Simulation summary

Calculations on tetragonal CSe2 (space group P42/mnm) (at 4 gigapascals) with optB86b-vdW yield a mean electron mass of 0.59 electron masses. With r2SCAN, we obtain for rhombohedral ZnHfO3 (space group R-3c) a mean electron mass of 0.40 electron masses. Calculations on hexagonal MoCo3 (space group P-6m2) with LDA yield a net moment of 0.81 μB per atom. Calculations on tetragonal VNi4S4 (space group I-42m) with HSE06 yield a volume of 15.0 Å³ per atom. Calculations on LaYO2Te (space group I4mm) with mTASK yield a theoretical smallest direct gap of 3.719 eV. With rVV10, we obtain for C20H8S2 (space group P21/c) (at 4.5 GPa) a theoretical smallest direct gap of 1.830 eV. Calculations on tetragonal CO2 (space group P42/mnm) (at 8 gigapascals) with r2SCAN+D3(BJ) (remark: doubtful: two programs disagree under rev-vdW-DF2) yield a theoretical band gap of 7.00 eV. With SOGGA, we obtain for trigonal TlRuCrO6 (space group P312) (remark: doubtful) a theoretical band gap of 0.00 eV.